Computed values

K₂AuBr₂Cl₂ in Cmmm, #65, (001)-plane biaxial strain: -0.5% by optB86b-vdW -> average volume per atom 30.2 A^3/atom